Computed values

a collision-limit estimate on ωB97M(2)//PBE0-D3(BJ) predicts that the gas-phase reaction RhCp(CO)(thf) → RhCp(CO) + THF (thf: tetrahydrofuran) (remark: not checked against measurements; a ground state's spin is unsure) has a log10 of the upper limit to the high-pressure-limit rate constant (s⁻¹) at 200 °C of 6.9, a log10 of the upper limit to the high-pressure-limit rate constant (s⁻¹) at 300 °C of 9.0 and a log10 of the upper limit to the high-pressure-limit rate constant (s⁻¹) at 400 °C of 10.4. a collision-limit estimate on PBE0-D3(BJ) predicts that the gas-phase reaction Hf(MeCp)Me3 → Hf(MeCp)Me2 + Me (remark: not checked against measurements) has a log10 of the upper limit to the high-pressure-limit rate constant (s⁻¹) at 200 °C of -16.5, a log10 of the upper limit to the high-pressure-limit rate constant (s⁻¹) at 300 °C of -10.5 and a log10 of the upper limit to the high-pressure-limit rate constant (s⁻¹) at 400 °C of -6.2.